Calculated properties

At the PET-MAD-S 1.6+D3(BJ) (machine-learned potential) level, InAl3Sb2As2 (No. 8) (+1.6% (010) biaxial strain) (remark: without LO-TO splitting) shows a highest-frequency Γ mode without LO–TO splitting of 346 cm-1.
According to r2SCAN+D3(BJ)-ATM, 8H-silicon carbide (-3% axial strain in the [1-100] direction) has a strain energy of 14.80 meV atom⁻¹ and a uniaxial normal stress (compression negative) of -15.46 GPa.